- W2S3Se (Pmm2), Bi_Se, substitution level 1/4: PBE+D3(BJ) cell parameter a 3.180 Å, unit-cell edge length b 12.68 Å, c 5.516 Å, average nearest-neighbor distance at the 3-coordinate dopant site 2.874 Å, relative variation of the volume per atom 2.729 %
- MgZn3S4 (P3m1), As_S (site 2 of 4), As doping level: 6.25%: hybrid DFT (HSE06) (remark: doubtful: a missing or small moment may come from starting with too little spin, or none) total spin moment per cell 0.000 μ_B, maximum local spin moment 0.000 μ_B
- Mo2SSe3 (P3m1), Vac_Mo^{×} (next to 6 Se), 24-atom supercell, referenced to the pure elements: DFT (LDA) (remark: doubtful: it includes the strain energy of another functional's geometry) ΔEf 5.27 eV
- AuSn2(100) surface (Pbca), film thickness 10.4 Å: SevenNet-l3i5 (machine-learned potential) surface energy σ 0.31 J/m2
- WAlN2 (P3m1): DFT-PBEsol compression modulus 255 GPa
- GaAlP2 (R3m): PBE+D3(BJ) stiffness matrix element C44 44.78 GPa
- hcp Ag(0001) surface, film thickness 18.8 Å: SCC-DFTB (tight binding) surface energy σ 1.07 J/m2; vs experimental value: Ag (Fm-3m): mean surface energy = 1.14 J/m²
- AuCuSn2(10-10) surface (P-3m1), film thickness 3.7 Å: DFT-PBE surface energy σ 0.51 J/m2